DFT results

crystal, space group, case, method, remark, result, experimental value
triclinic Na2CdZn3AlGaO8, P1, -, DFT (r2SCAN), -, "softest optical mode frequency at q = 0 (negative if unstable) 82.06 cm⁻¹; relative permittivity εr (electronic contribution, averaged over directions) 3.458; isotropically averaged refractive index n(λ → ∞) 1.859", -
orthorhombic Cu-Pd-Al compound CuPd2Al4, Cmmm, -, PET-OMat-S (machine-learned potential), -, bulk modulus B0 119 GPa, -
cubic Ca-Zn compound Ca3Zn, Pm-3m, in the unit cell of Ca3Mg, DFT (PBEsol), doubtful, softest optical mode frequency at q = 0 (negative if unstable) 15.47 cm⁻¹, -
Ag2Sb, C2/c, -, SOGGA11, -, V/N 22 Å³/atom, -
cubic Mg-Ni-Cu compound Mg2NiCu, Fm-3m, -, PET-OMat-S (machine-learned potential), -, bulk modulus B0 80 GPa, -
rhombohedral indium gallium arsenide (InGa4As5), R3m, -, r²SCAN+D3(BJ), -, theoretical Eg (direct) 0.379 eV, "Ga0.8In0.2As (alloy, F-43m): band gap 1.13 eV (film, 300 K, direct; epitaxial single crystal on (100) GaAs, n = 1e17-1e18 cm-3, electroreflectance)"
orthorhombic Ti-Mn-Fe-Pt compound Ti2MnFePt4, Cmmm, -, hybrid DFT (HSE06), -, V/N 15 Å³/atom, -
PtSnTe3S, P3m1, +1% uniaxial strain along [11-20], DFT-LDA, doubtful: it relaxed to a cell whose proportions differ from the given one's by over 8%, V/N 24 Å³/atom, -
tetragonal Y-Pd-Cu-Ga compound YPd4CuGa2, P4/mmm, -, DFT (r2SCAN), -, V/N 16 Å³/atom, -
GeTe2, P21/c, at 1.5 GPa, r²SCAN+D3(BJ), without LO-TO splitting, top zone-centre optical mode 243 cm⁻¹, -
triclinic MgBeSnPbP2As2, P1, -, DFT (r2SCAN), -, density ρ 4.909 g/cm3; average nearest-neighbour interatomic distance 2.358 Å; a-axis length 5.766 Å; lattice parameter b 5.769 Å; length of lattice vector c 7.069 Å; mean bond length at the Sn site for 4-fold coordination 2.568 Å, -
rhombohedral La3Au3BiSbPH3, R3, -, HSEsol, -, transverse acoustic velocity vT in polycrystalline form 2.169 km/s; ΘD (elastic) 266.6 K, -
tetragonal Mg-Ni-Pd-Al compound Mg2Ni3PdAl2, I4mm, -, PET-OMat-S (machine-learned potential), -, GH 43.90 GPa; Young's modulus E in the Hill approximation 116.5 GPa; highest zone-center phonon frequency of the computed cell 343.7 cm⁻¹; enthalpy of mixing ΔH_mix from the P4/mmm end members MgNi2Al and MgPd2Al 9.015 meV/atom; ν (Hill average) 0.327; polycrystalline longitudinal sound velocity 5.402 km/s, -
tetragonal tantalum phosphide, I41md, -, PET-MAD-S 1.6 (machine-learned potential), -, softest optical mode frequency at q = 0 (negative if unstable) 127.8 cm⁻¹, -
tetragonal iron aluminum silicide (Fe3Al2Si), P4/mmm, -, DFT-LDA, doubtful: it includes the strain energy of another functional's geometry, heat of formation -0.5 eV atom⁻¹, -
orthorhombic W-Mo-Rh-Ru compound WMoRhRu, Pmmm, -, DFT (PBEsol), -, "near-Fermi-level density of states (DOS, window half-width ≈ 0.2 eV) 0.784 states/eV per atom; average electron speed at the Fermi level 5.765 10⁵ m/s; GH 150.4 GPa; Young's modulus E in the Hill approximation 389.1 GPa; direction-averaged ωp 7.760 eV; mean ρ0 × λ over crystal directions 5.863 10⁻¹⁶ Ω m²", -
orthorhombic La2Ni2O3N, Fmmm, -, hybrid DFT (HSE06), -, "near-Fermi-level density of states (DOS, window half-width ≈ 0.2 eV) 0.082 states/eV per atom; spin polarization ratio near the Fermi energy 77.75 %; maximum site-projected spin moment 0.648 μB", -
tetragonal Ti-Ru-Zn compound Ti3RuZn2, P4/mmm, -, r²SCAN-L, -, "near-Fermi-level density of states (DOS, window half-width ≈ 0.4 eV) 0.599 states/eV per atom", -
hexagonal Zr-Os-Ga compound ZrOsGa, P-62m, -, r²SCAN+SOC, doubtful: it includes the strain energy of another functional's geometry, heat of formation -0.6 eV atom⁻¹, -
L12 Ni3Fe, Pm-3m, "-3% uniaxial strain along [110], other dimensions held", r²SCAN+rVV10, -, net magnetic moment μ 1.3 μ_B/atom, "unstrained Ni3Fe (Cu3Au type, Pm-3m): saturation moment per atom 1.2 μB (ordered, approximate)"
tetragonal barium triselenide, P-421m, -, DFT (r2SCAN), -, "softest optical mode frequency at q = 0 (negative if unstable) 57.74 cm⁻¹; relative permittivity εr (electronic contribution, averaged over directions) 6.966; isotropically averaged refractive index n(λ → ∞) 2.639", -
Gd3GaO, Pm-3m, -, DFT (r2SCAN), not the ground state, heat of formation -1.5 eV atom⁻¹, -
cubic BaSrLuBiO6, F-43m, -, r²SCANh+SOC, -, V/N 15 Å³/atom, -
tetragonal V-Zn-Ga compound VZn2Ga, P4/mmm, -, vdW-DF2, -, softest optical mode frequency at q = 0 (negative if unstable) 120.4 cm⁻¹, -